Computed values

crystal, system, method, Bader charge of the Al atom [e], displacement of the Al atom toward the vacuum [Å], shortest aluminum–surface bond length [Å], residual coordination number of the Al atom to the surface
α-AlF3(11-20), "top Al atom (originally bonded to 5 F) carrying 1 I (the surface has 1 F fewer), 1.39 nm² cell", r²SCAN+rVV10, 2.56, 0.00, 1.77, 4